Simulation summary

Calculations on AlV₂ (space group I4/mmm) with MACE-MPA-0 (machine-learned potential) yield a shear modulus (VRH average) of 70.55 GPa, an isotropic Young's modulus in the Voigt–Reuss–Hill (VRH) scheme of 181.7 GPa, an elastic constant C11 of 205.9 GPa, an elastic constant C12 of 131.1 GPa, an elastic constant C13 of 103.8 GPa and an elastic constant C33 of 197.1 GPa.